Hg on Ge's site in diamond-cubic Ge (Fd-3m) (in its lowest form at each charge) was studied in DFT-HSE06 (remark: the spin is unsure), where its V_rel (q = 0) equals 10.6 Å^3, its formation energy sensitivity to equibiaxial tensile strain in the (001) plane for the defect with charge 0, ∂E_form/∂ε equals -62 meV/%, its strain sensitivity of the defect formation energy under [110] uniaxial tensile stress, signed minimum over orientations (q = 0) equals -57 meV/% and its highest slope of formation energy vs. tensile strain among defect orientations, uniaxial stress along [110], charge 0 equals -4 meV/%.

Within r²SCAN on HSE06 geometries, Rh on Ti's site in tetragonal SrTiO3 (I4/mcm) (charge +1, spin 1, about C1 symmetry, nucleus: Ti with 6 O at 1.85 to 2.14 Å, 3.99 Å from the atom with the most spin, mean of 2 alike) (remark: hardly checked against measurements for such a metal; some of the distortion may be the host's own; in a test radical the isotropic part was over 25% off the all-electron value) is found to have an isotropic HFCC of titanium-47 of 0.83 MHz and a ⁴⁷Ti anisotropic hyperfine coupling b (A∥ = a + 2b) of -0.03 MHz.

The ligand transfer F* + TiCl4 → Cl* + TiFCl3, which hands Cl to a top Hf atom (originally bonded to 6 F; already with 2 Cl in place of as many F) on HfF4(100) (1.52 nm² cell) was studied in transition-state theory on RPBE//r²SCAN+rVV10 (remark: r2SCAN+rVV10 missed its lab check on barriers; a higher saddle may lie on the way; other bonds change too; the barrier may be largely the molecule's release from another site; the saddle may be that of another motion), where its log10 of the rate of passing over the activation barrier in s⁻¹ per available site, gas reactant at 1 Torr, 150 °C equals -18.1, its log10 of the rate of passing over the activation barrier in s⁻¹ per available site, gas reactant at 1 Torr, 250 °C equals -14.7 and its log10 of the rate of passing over the activation barrier in s⁻¹ per available site, gas reactant at 1 Torr, 350 °C equals -12.3.

An O atom (neighbours Zn at 1.97 Å (which has 4 O), In at 2.07 Å (6 O), Zn at 2.08 Å (4 O), In at 2.31 Å (6 O)) in non-crystalline In-Zn oxide of metal composition In:Zn = 1:1 (quenched, defect-free, sample ID 5, 1 eV broadening applied, energy calibrant: measured ZnO peak) was studied in LAK with a full core hole on r²SCAN geometries (remark: not checked against measurements; a learned potential made the glass), where its X-ray absorption cross-section σ at O K-edge peak 1 of 2 equals 0.96 Mb and its O K-edge XAS peak cross-section (peak 2 of 2) equals 0.89 Mb.